Computed values

We ran DFT-LDA on ordered PbS0.5Se0.25Te0.25 (space group Pm) (remark: doubtful) and found that its hole mass (harmonic mean over directions) is 0.314 m_e.
When ordered PdNiGe0.5Si1.5 (space group Pm) is calculated with MS2, the density of states within about 0.2 eV of the Fermi level is 0.289 states/eV per atom.
When Be5Sc (space group P6/mmm) is calculated with r²SCAN, the density of states within about 0.2 eV of the Fermi level is 0.230 states/eV per atom.
We ran PET-OMat-S+D3(BJ) (machine-learned potential) on ordered In0.5Al0.5As0.5Sb0.5 (space group P3m1) (+1% uniaxial strain parallel to [11-20]) and found that its volume is 28.7 Å³ per atom.